Calculated properties

We ran r2SCAN on CsAg7S4 in P4/n, #85 and found that its electron density of states mass is 0.40 m_e, its effective density of conduction states at 300 K is 6.2e+18 per cm³, its distance to the next conduction band is 0.52 eV, its hole mass is 0.96 m_e, its hole density of states mass is 2.6 m_e and its effective density of valence states at 300 K is 1e+20 per cm³.
We ran r²SCAN+rVV10 on LiPuCl5 in C2/c, #15 and found that its electron density of states mass is 9.0 m_e, its effective density of conduction states at 300 K is 6.8e+20 per cm³, its distance to the next conduction band of its spin is 0.00 eV, its distance to the conduction bottom of the other spin is 1.10 eV, its hole mass is 6.0 m_e and its hole density of states mass is 4.1 m_e.
We ran r2SCAN on CsLiTiF6 in Pbcn, #60 and found that its electron density of states mass is 42 m_e, its effective density of conduction states at 300 K is 6.7e+21 per cm³, its distance to the next conduction band is 0.00 eV, its hole mass is 35 m_e, its hole density of states mass is 22 m_e and its effective density of valence states at 300 K is 2.7e+21 per cm³.
When KIn(SeO4)2 in R-3 is calculated with r2SCAN, the electron density of states mass is 0.55 m_e, the effective density of conduction states at 300 K is 1e+19 per cm³, the distance to the next conduction band is 1.65 eV, the hole mass is 5.6 m_e, the hole density of states mass is 9.8 m_e and the effective density of valence states at 300 K is 7.7e+20 per cm³.
We ran r2SCAN on Rb3TbHo2O6 in C2/m, #12 and found that its electron density of states mass is 1.3 m_e, its effective density of conduction states at 300 K is 3.7e+19 per cm³, its distance to the next conduction band is 0.90 eV, its hole mass is 2.3 m_e, its hole density of states mass is 6.7 m_e and its effective density of valence states at 300 K is 4.4e+20 per cm³.
We ran r²SCAN+rVV10 on La7RuBr12 in R-3 and found that its electron density of states mass is 10 m_e, its effective density of conduction states at 300 K is 8.2e+20 per cm³, its distance to the next conduction band of its spin is 0.00 eV, its hole mass is 9.7 m_e, its hole density of states mass is 8.2 m_e and its effective density of valence states at 300 K is 5.9e+20 per cm³.
When NaFeAs2O7 in C2, #5 is calculated with r²SCAN+U, the electron density of states mass is 28 m_e, the effective density of conduction states at 300 K is 3.7e+21 per cm³, the distance to the next conduction band of its spin is 0.06 eV, the hole mass is 10 m_e, the hole density of states mass is 10 m_e and the effective density of valence states at 300 K is 8.4e+20 per cm³.
We ran r²SCAN+rVV10 on AgGaGeSe4 in I-4 and found that its electron density of states mass is 0.19 m_e, its effective density of conduction states at 300 K is 2.1e+18 per cm³, its distance to the next conduction band is 1.32 eV, its hole mass is 1.4 m_e, its hole density of states mass is 6.6 m_e and its effective density of valence states at 300 K is 4.3e+20 per cm³.
When C10H12F6FeN4O6S2 in P-1 is calculated with r²SCAN+rVV10, the electron density of states mass is 14 m_e, the effective density of conduction states at 300 K is 1.4e+21 per cm³, the distance to the next conduction band of its spin is 0.02 eV, the distance to the conduction bottom of the other spin is 2.09 eV, the hole density of states mass is 13 m_e and the effective density of valence states at 300 K is 1.2e+21 per cm³.
We ran r²SCAN+rVV10 on TlCdCl3 in Pnma, #62 and found that its electron density of states mass is 1.7 m_e, its effective density of conduction states at 300 K is 5.4e+19 per cm³, its distance to the next conduction band is 0.00 eV, its hole mass is 1.4 m_e, its hole density of states mass is 2.7 m_e and its effective density of valence states at 300 K is 1.1e+20 per cm³.
We ran r²SCAN+rVV10 on LiAgTcBr6 in P-31c, #163 and found that its electron density of states mass is 4.2 m_e, its effective density of conduction states at 300 K is 2.1e+20 per cm³, its distance to the next conduction band of its spin is 0.00 eV, its hole mass is 1.7 m_e, its hole density of states mass is 1.6 m_e and its effective density of valence states at 300 K is 5e+19 per cm³.
When Tl(H2S)(SH) in P-1, #2 is calculated with r²SCAN+rVV10, the electron density of states mass is 1.2 m_e, the effective density of conduction states at 300 K is 3.2e+19 per cm³, the distance to the next conduction band is 0.80 eV, the hole mass is 1.4 m_e, the hole density of states mass is 2.5 m_e and the effective density of valence states at 300 K is 9.6e+19 per cm³.
We ran r²SCAN+rVV10 on K3La3ZrS8 in R-3m, #166 and found that its electron density of states mass is 0.88 m_e, its effective density of conduction states at 300 K is 2.1e+19 per cm³, its distance to the next conduction band is 0.30 eV, its hole mass is 2.0 m_e, its hole density of states mass is 3.9 m_e and its effective density of valence states at 300 K is 1.9e+20 per cm³.
When ScIn(AsO4)2 in I-4m2 is calculated with r2SCAN, the electron density of states mass is 0.37 m_e, the effective density of conduction states at 300 K is 5.7e+18 per cm³, the distance to the next conduction band is 1.63 eV, the hole mass is 3.0 m_e, the hole density of states mass is 4.5 m_e and the effective density of valence states at 300 K is 2.4e+20 per cm³.
When BiMnO3 in P2_1/c, #14 is calculated with r²SCAN+U, the electron density of states mass is 1.7 m_e, the effective density of conduction states at 300 K is 5.8e+19 per cm³, the distance to the next conduction band of its spin is 0.00 eV, the distance to the conduction bottom of the other spin is 1.52 eV, the hole mass is 1.2 m_e and the hole density of states mass is 1.8 m_e.
We ran r²SCAN+rVV10 on C21H14O2Se in P1, #1 and found that its electron density of states mass is 6.7 m_e, its effective density of conduction states at 300 K is 4.3e+20 per cm³, its distance to the next conduction band is 0.18 eV, its hole mass is 12 m_e, its hole density of states mass is 12 m_e and its effective density of valence states at 300 K is 1e+21 per cm³.
We ran r2SCAN on alpha-Sm2S3 and found that its electron density of states mass is 0.39 m_e, its effective density of conduction states at 300 K is 6.2e+18 per cm³, its distance to the next conduction band is 0.61 eV, its hole mass is 0.85 m_e, its hole density of states mass is 2.7 m_e and its effective density of valence states at 300 K is 1.1e+20 per cm³.
We ran r²SCAN+rVV10 on RbNa2LaCl6 in R3 and found that its electron density of states mass is 46 m_e, its effective density of conduction states at 300 K is 7.8e+21 per cm³, its distance to the next conduction band is 0.05 eV, its hole mass is 9.7 m_e, its hole density of states mass is 17 m_e and its effective density of valence states at 300 K is 1.8e+21 per cm³.
When Fr2LiLaBr6 in Fm-3m, #225 is calculated with r²SCAN+rVV10, the electron density of states mass is 26 m_e, the effective density of conduction states at 300 K is 3.3e+21 per cm³, the distance to the next conduction band is 0.06 eV, the hole mass is 1.8 m_e, the hole density of states mass is 7.2 m_e and the effective density of valence states at 300 K is 4.9e+20 per cm³.
We ran r²SCAN+rVV10 on LiTlPbCl6 in P-31c and found that its electron density of states mass is 4.3 m_e, its effective density of conduction states at 300 K is 2.3e+20 per cm³, its distance to the next conduction band is 0.00 eV, its hole mass is 1.2 m_e, its hole density of states mass is 2.0 m_e and its effective density of valence states at 300 K is 7.3e+19 per cm³.
We ran r²SCAN+rVV10 on C6H5N3O3 in P2_1/c, #14 and found that its electron density of states mass is 10 m_e, its effective density of conduction states at 300 K is 8.2e+20 per cm³, its distance to the next conduction band is 0.00 eV, its hole mass is 46 m_e, its hole density of states mass is 18 m_e and its effective density of valence states at 300 K is 1.9e+21 per cm³.
We ran r²SCAN+U+rVV10 on RbInVBr6 in P-31c and found that its electron density of states mass is 0.93 m_e, its effective density of conduction states at 300 K is 2.3e+19 per cm³, its distance to the next conduction band of its spin is 0.05 eV, its hole mass is 18 m_e, its hole density of states mass is 14 m_e and its effective density of valence states at 300 K is 1.3e+21 per cm³.
When RbKFeBr4 in P-1 is calculated with r²SCAN+U+rVV10, the electron density of states mass is 26 m_e, the effective density of conduction states at 300 K is 3.4e+21 per cm³, the distance to the next conduction band of its spin is 0.00 eV, the hole mass is 47 m_e, the hole density of states mass is 17 m_e and the effective density of valence states at 300 K is 1.7e+21 per cm³.
When Fr4CaMg3F12 in R-3m, #166 is calculated with r2SCAN, the electron density of states mass is 0.39 m_e, the effective density of conduction states at 300 K is 6.2e+18 per cm³, the distance to the next conduction band is 1.63 eV, the hole mass is 7.0 m_e, the hole density of states mass is 17 m_e and the effective density of valence states at 300 K is 1.8e+21 per cm³.